- SiMe3(OMe) adsorbed on α-cristobalite SiO2(101) with 4.9 single silanols per nm², coverage 0.61 per nm², intact: r2SCAN+rVV10 surface deformation energy 0.17 eV, adsorbate preparation energy 0.03 eV, interaction energy between the distorted adsorbate and distorted surface -1.04 eV, E<sub>c</sub>^nl contribution to E<sub>ads</sub> -0.32 eV
- HfF4 adsorbed on Si(100)-(2×1), with one Cl on each dimer atom, coverage 0.85 per nm², intact: r2SCAN+rVV10 (remark: at best metastable, as a reacted form is lower in r2SCAN+rVV10) surface deformation energy 0.16 eV, adsorbate preparation energy 0.26 eV, interaction energy between the distorted adsorbate and distorted surface -1.03 eV, E<sub>c</sub>^nl contribution to E<sub>ads</sub> -0.32 eV, adsorption ΔZPE 0.02 eV, highest adsorbate harmonic frequency 672 cm^-1
- HfCl<sub>4</sub> on the bare (110) surface of rutile TiO<sub>2</sub>, coverage 0.87 per nm², intact: r2SCAN+rVV10 (remark: at best metastable, as a reacted form is lower in r2SCAN+rVV10) surface deformation energy 2.51 eV, adsorbate preparation energy 3.52 eV, interaction energy between the distorted adsorbate and distorted surface -8.25 eV, E<sub>c</sub>^nl contribution to E<sub>ads</sub> -0.66 eV, adsorption ΔZPE 0.03 eV, highest adsorbate harmonic frequency 361 cm^-1
- pyridine (C5H5N) on the clean (0001) surface of ruthenium, coverage 0.99 per nm², intact: r2SCAN+rVV10 surface deformation energy 0.18 eV, adsorbate preparation energy 0.92 eV, interaction energy between the distorted adsorbate and distorted surface -3.89 eV, E<sub>c</sub>^nl contribution to E<sub>ads</sub> -0.72 eV
- MeNHNH2 adsorbed on bare Cu(111), coverage 1.14 per nm², intact: r2SCAN+rVV10 surface deformation energy 0.11 eV, adsorbate preparation energy 0.15 eV, interaction energy between the distorted adsorbate and distorted surface -1.40 eV, E<sub>c</sub>^nl contribution to E<sub>ads</sub> -0.34 eV
- ClF<sub>3</sub> on the fluorinated (001) surface of monoclinic HfO<sub>2</sub> carrying 7.6 bridging F atoms per nm², coverage 0.95 per nm², intact: r2SCAN+rVV10 (remark: one of several forms of this termination; the surface is metastable, as it has a lower form; at best metastable, as a reacted form is lower in r2SCAN+rVV10) surface deformation energy 0.17 eV, adsorbate preparation energy 0.17 eV, interaction energy between the distorted adsorbate and distorted surface -1.23 eV, E<sub>c</sub>^nl contribution to E<sub>ads</sub> -0.26 eV, adsorption ΔZPE 0.03 eV, highest adsorbate harmonic frequency 775 cm^-1
- AlMe2(OiPr) adsorbed on bare MgO(100), coverage 0.71 per nm², intact: r2SCAN+rVV10 surface deformation energy 0.55 eV, adsorbate preparation energy 0.81 eV, interaction energy between the distorted adsorbate and distorted surface -4.05 eV, E<sub>c</sub>^nl contribution to E<sub>ads</sub> -0.50 eV
- atomic chlorine on the bare InAs(110) surface, coverage 0.64 per nm²: r2SCAN+rVV10 (remark: a self-trapped state could be lower; the gap nearly closes, so it's sensitive to the cell and method) surface deformation energy 0.34 eV, interaction energy between the distorted adsorbate and distorted surface -2.82 eV, E<sub>c</sub>^nl contribution to E<sub>ads</sub> -0.10 eV, adsorption ΔZPE 0.02 eV, highest adsorbate harmonic frequency 304 cm^-1